Simulation summary

We ran r2SCAN+rVV10 on BeCl4CsRb [P2_1/m, #11] and found that its electron mass (along [10−1]) is 0.41 m_e, its electron mass (along b) is 0.41 m_e and its electron mass (at 25° from [101]) is 0.43 m_e.

We ran DFT-r2SCAN on GaNi2SbTi2 [I-42d, #122] and found that its electron mass (in the ab plane) is 0.92 m_e and its electron mass (along c) is 1.1 m_e.

We ran r2SCAN+U on BCo3O5 [Pbam, #55] and found that its electron mass (along b) is 0.85 m_e, its electron mass (along c) is 4.1 m_e and its electron mass (along a) is 4.3 m_e.

We ran DFT-r2SCAN on GeHgK2O4 [I-4, #82] and found that its electron mass (in the ab plane) is 0.46 m_e and its electron mass (along c) is 0.47 m_e.

We ran DFT-r2SCAN on BaO6SiTe [P312, #149] and found that its electron mass (in the ab plane) is 0.50 m_e and its electron mass (along c) is 0.90 m_e.

We ran DFT-r2SCAN on Mg3MnN3 [P6_3/mmc, #194] and found that its electron mass (in the ab plane) is 2.0 m_e and its electron mass (along c) is 2.8 m_e.

When MnCmO4 [I41/amd] is calculated with r2SCAN+U, the electron mass (in the ab plane) is 6.9 m_e and the electron mass (along c) is 2.3 m_e.

We ran r2SCAN+rVV10 on CdCl2O2Pb2 [C2/m, #12] and found that its electron mass (at 6° from a) is 0.38 m_e, its electron mass (along b) is 0.46 m_e and its electron mass (at 6° from the normal to the ab plane) is 1.2 m_e.

We ran r2SCAN+U on MnO6PaRa2 [I4/mmm, #139] and found that its electron mass (in the ab plane) is 1.0 m_e.

We ran r2SCAN+U on BiCoO6Se [P-31c, #163] and found that its electron mass (in the ab plane) is 1.1 m_e and its electron mass (along c) is 0.77 m_e.

When BF7N2OS2 [P2_1/m, #11] is calculated with r2SCAN+rVV10, the electron mass (at 2° from [10−1]) is 1.0 m_e, the electron mass (along b) is 1.4 m_e and the electron mass (at 21° from [101]) is 1.5 m_e.

We ran r2SCAN+U+rVV10 on Cl6CrGaIn2 [R-3, #148] and found that its electron mass (in the ab plane) is 2.1 m_e and its electron mass (along c) is 14 m_e.

We ran r2SCAN+rVV10 on Cs3LaTb2Te6 [C2/m, #12] and found that its electron mass (at 2° from the normal to the ab plane) is 0.62 m_e and its electron mass (across that direction) is 0.45 m_e.

When CuLa2RbSe4 [Cmcm, #63] is calculated with r2SCAN+rVV10, the electron mass (along a) is 0.39 m_e, the electron mass (along b) is 0.95 m_e and the electron mass (along c) is 2.3 m_e.

We ran r2SCAN+rVV10 on K3Pm2SmTe6 [C2/m] and found that its electron mass (along b) is 0.41 m_e, its electron mass (along a) is 0.41 m_e and its electron mass (normal to the ab plane) is 0.71 m_e.

We ran r2SCAN+rVV10 on CdC6O4Cl2·3H2O [C2/c, #15] and found that its electron mass (at 7° from the normal to the ab plane) is 2.3 m_e, its electron mass (at 7° from a) is 10 m_e and its electron mass (along b) is 22 m_e.

When BaNaPS4 [P2_1/m, #11] is calculated with r2SCAN+rVV10, the electron mass (along b) is 0.58 m_e, the electron mass (at 17° from [10−1]) is 0.67 m_e and the electron mass (at 2° from [101]) is 3.4 m_e.

When O5SiVZn [P-1, #2] is calculated with r2SCAN+U, the electron mass (along c) is 1.1 m_e, the electron mass (at 6° from the normal to the bc plane) is 9.5 m_e and the electron mass (at 16° from b) is 30 m_e.

We ran DFT-r2SCAN on LiN2Ta [C2/c, #15] and found that its electron mass (at 8° from a) is 0.27 m_e, its electron mass (along b) is 0.66 m_e and its electron mass (at 8° from the normal to the ab plane) is 1.5 m_e.

When AgF4Sc [P2_1/c, #14] is calculated with DFT-r2SCAN, the electron mass (along b) is 0.63 m_e, the electron mass (at 13° from [101]) is 0.64 m_e and the electron mass (at 16° from [10−1]) is 0.69 m_e.

We ran r2SCAN+rVV10 on W3Te4Se2 [P-6m2] and found that its electron mass (in the ab plane) is 0.31 m_e.

When Fe2V3O8 [Cmc21] is calculated with r2SCAN+U, the electron mass (along a) is 11 m_e and the electron mass (along b) is 23 m_e.

When LiAgOsBr6 [P-31c] is calculated with r2SCAN+rVV10, the electron mass (in the ab plane) is 3.6 m_e and the electron mass (along c) is 26 m_e.

When K4N8Pa3Ta [R-3m, #166] is calculated with DFT-r2SCAN, the electron mass (in the ab plane) is 4.5 m_e and the electron mass (along c) is 3.3 m_e.

When Li2CuFeO4 [P2/m] is calculated with r2SCAN+U, the electron mass (along a) is 0.92 m_e, the electron mass (along b) is 1.2 m_e and the electron mass (normal to the ab plane) is 30 m_e.

We ran DFT-r2SCAN on ClGaO2Sr [C2/m, #12] and found that its electron mass (at 2° from the normal to the ab plane) is 0.52 m_e and its electron mass (across that direction) is 0.39 m_e.

When CNpO5Tl [P6_3/mmc, #194] is calculated with DFT-r2SCAN, the electron mass (in the ab plane) is 33 m_e.

When AcB2O6Rb3 [P-3m1, #164] is calculated with DFT-r2SCAN, the electron mass (in the ab plane) is 0.58 m_e and the electron mass (along c) is 0.39 m_e.

When C20H16Br2 [P-1, #2] is calculated with r2SCAN+rVV10, the electron mass (at 9° from [01−1]) is 0.72 m_e, the electron mass (at 21° from the normal to the ac plane) is 3.2 m_e and the electron mass (at 7° from the normal to the bc plane) is 11 m_e.

When RbTe2Ti [C2/c, #15] is calculated with r2SCAN+rVV10, the electron mass (along c) is 0.55 m_e.

When F3O2Rb2V [Pnma, #62] is calculated with DFT-r2SCAN, the electron mass (along a) is 10 m_e and the electron mass (along b) is 11 m_e.

We ran r2SCAN+U on MgO13P3V3 [P2_1/m, #11] and found that its electron mass (along a) is 38 m_e.